First-principles data

r2SCAN+rVV10 gives Rh2Al2Bi intermetallic (space group No. 11) a magnetization M of 0.0 μ_B/atom.

r2SCAN predicts that CaTiVCoCu (space group P-3m1) (remark: the magnetic order is undecided) has a magnetization M of 0.0 μ_B/atom.